Calculated properties

r²SCAN+rVV10 gives bis(cyclopentadienyl)dimethylhafnium adsorbed on a full inhibitor layer of aniline (bound by aniline → C6H6N* + ½ H2; 5.4 per nm²) on bare Cu(111) (1.48 nm² cell) (remark: not checked against measurements) a molecular adsorption energy (negative if bound) of -0.48 eV.
RPBE//r²SCAN+rVV10 gives Mo(CO)6 adsorbed on θ-phase TaN(0001) capped by one monolayer of NH in the next N positions (supercell area of 0.89 nm²) (remark: not checked against measurements; its electronic state is in doubt) a molecular adsorption energy (negative if bound) of 0.27 eV.
r²SCAN+rVV10 predicts that tris(methylcyclopentadienyl)yttrium adsorbed on a full inhibitor layer of (dimethylamino)trimethylsilane (bound by SiMe3(NMe2) + H* → SiC3H9* + C2H7N; 2.8 per nm²), less one molecule per cell, on non-crystalline SiO2 with 4.1 surface OH groups per square nanometer (supercell area of 1.45 nm²) (remark: not checked against measurements; one patch of a glass that a learned potential made; the slab has a lower form) has a molecular adsorption energy (negative if bound) of -0.94 eV.
optB88-vdW//r²SCAN+rVV10 predicts that (cyclopentadienyl)tris(dimethylamido)hafnium adsorbed on a full inhibitor layer of butyltrihydroxysilane (bound by Si(nBu)(OH)3 → SiC4H11O3* + ½ H2; 5.4 per nm²), less one molecule per cell, on bare (110) face of tungsten (supercell area of 1.48 nm²) (remark: not checked against measurements; the reference layer relaxed to a lower form) has a molecular adsorption energy (negative if bound) of -0.98 eV.
optB88-vdW//r²SCAN+rVV10 predicts that HfCl4 adsorbed on rutile SnO2(110) bearing 4.7 on-top (terminal) OH and 4.7 bridging OH per square nanometre (supercell area of 1.29 nm²) (remark: not checked against measurements; sensitive to the slab's thickness) has a molecular adsorption energy (negative if bound) of -1.66 eV.
HSE06-D3(BJ)//r²SCAN+rVV10 gives H2 adsorbed on hydroxylated monoclinic ZrO2(-111), with 4.5 bridging OH per nm², carrying the product of O-H* + MoCp2H2 → O-MoH2(C5H5)* + CpH (1.33 nm² cell) (remark: not checked against measurements) a molecular adsorption energy (negative if bound) of -0.17 eV.
r²SCAN+rVV10 gives tetrakis(dimethylamido)hafnium adsorbed on a full inhibitor layer of pyridine (bound by pyridine → C5H4N* + ½ H2; 4.2 per nm²) on bare (111) face of platinum (supercell area of 1.67 nm²) (remark: not checked against measurements) a molecular adsorption energy (negative if bound) of -0.71 eV.
r²SCAN+rVV10 predicts that MoF6 adsorbed on bare (10-10) face of ruthenium (supercell area of 0.92 nm²) (remark: r2SCAN+rVV10's magnetism here may be an artefact) has a molecular adsorption energy (negative if bound) of -3.35 eV.